Simulation summary

## bare Ir(111), ordered monolayer of the phosphonic acid C11H25O3P (R-PO(OH)2 → RPO3H* + ½ H2, R = undecyl), 3.93 molecules per nm², 1 per cell
rev-vdW-DF2 results
remark: not checked against measurements
WF of the uncoated surface: 5.78 eV